Simulation summary

| compound | symmetry | case | theory | remark | result |
|---|---|---|---|---|---|
| fragmentation of Ir(111)-bound SiH3OC(CF3)(CHC(CF3)(O)) into SiH3 and hexafluoroacetylacetonate (hfac) adsorbates | - | hfac: hexafluoroacetylacetonate | rev-vdW-DF2 | not checked against measurements | ΔE of reaction with adsorbates at infinite separation -1.88 eV |
| a shorted capacitor of wurtzite Al0.67Sc0.33N (0001) on Pt(111) and under Ti(0001) | - | 8 cation planes thick, ordered alloy with zigzag chains of the rarer cation, fcc Pt and hcp Ti strained to fit the film, single domain, at the bottom electrode | LDA on r2SCAN+rVV10 geometries | the same calculation in r2SCAN+rVV10 missed its lab check; an electrode reconstructed; an interface reacted; includes any change in the interface's bonding | n-type Schottky barrier for P away from the electrode relative to P toward it -0.72 eV |
| amorphous mixed oxide of indium, gallium and zinc in the atomic proportions 2:3:1 | - | Ga atom (bonded to 5 O; 3.75 Å from the defect) at an O vacancy holding two H (charge 0; as two H on metals; the missing O was bonded to 1 In and 2 Ga; nearest metals Ga at 1.8 Å, In at 2.2 Å, Ga at 2.4 Å, Ga at 3.4 Å and Ga at 3.8 Å) | DFT-r2SCAN | such values missed their lab check; a learned potential made the glass | C_Q (e²qQ/h) of ⁷¹Ga -10.4 MHz; electric-field-gradient (EFG) asymmetry η 0.23 |
| zinc-blende BP | F-43m | interstitial Mn, with the pure elements as reservoirs | r2SCAN with HSE06 band edges | a lower state may be missing; not checked against measurements | defect formation energy E^f for a mid-gap Fermi level 3.75 eV; equilibrium charge state for a mid-gap Fermi level 0.00 e |
| the reaction Ta(NH2)Cp(CO)2* → TaCp(CO)2* + NH2* on N-terminated ε-TaN(10-11) | - | - | harmonic transition-state theory on optB88-vdW//rev-vdW-DF2 | the same calculation in rev-vdW-DF2 missed its lab check on barriers; a pose with a barely broken bond is lower; further bonds break past the saddle | base-10 logarithm of the per-site reverse rate constant in s⁻¹ at 300 °C and unit coverages 2.5 |
| anatase TiO2 | I41/amd | Y on Ti's site | DD-RSH-CAM | a charge may not be stable; this method missed its lab check | E(2+/+) - E_VBM 1.51 eV; E_CBM - E(2+/+) 3.15 eV; E(+/0) - E_VBM 1.52 eV; donor ionization energy (+/0) 3.14 eV |
| bare hexagonal La2O3(0001) | - | ordered monolayer of the amine C10H6F17N (R-NH2 → RNH2*, R = 1H,1H,2H,2H-perfluorodecyl) | optB88-vdW on rev-vdW-DF2 geometries | not checked against measurements; a small difference, which magnifies errors | reaction energy per additional molecule as coverage goes from 2.49 to 2.99 nm⁻² (negative if favourable) -2.6 eV; reaction energy per additional molecule as coverage goes from 2.99 to 3.74 nm⁻² (negative if favourable) -1.8 eV |
| a shorted capacitor of polar (Pca21) Hf0.5Zr0.5O2 (001) between Ti-ended TiN(111) electrodes | - | 8 cation planes thick, ordered alloy, rock-salt TiN strained to fit the film, abrupt single-domain model, polarization counted from cubic fluorite, with Pt in place of the metal of the electrode's first plane at its top interface, polarized away from the top interface, at the interface that the polarization points toward | r2SCAN+rVV10 | not checked against measurements; an electrode reconstructed; the film became distorted at an interface; the film reconstructed here | number of contacts from film O to electrode Ti, normalized by interface area 22.7 per nm²; d_min(O_film–Ti_electrode) 2.08 Å; ⟨d⟩ of O(film)–Ti(electrode) contacts 2.17 Å; number of contacts from film Hf to electrode Ti, normalized by interface area 11.4 per nm²; d_min(Hf_film–Ti_electrode) 2.88 Å; ⟨d⟩ of Hf(film)–Ti(electrode) contacts 3.22 Å |